Computed values

| Crystal | Symmetry | System | Functional | Theoretical band gap [eV] |
|---|---|---|---|---|
| YP₅ | P2₁/m, monoclinic | -0.8% uniaxial strain along [010] | HSE06 | 0.69 |
| BiTaSe₄ | I4₁/a, tetragonal | - | HISS+SOC | 0.85 |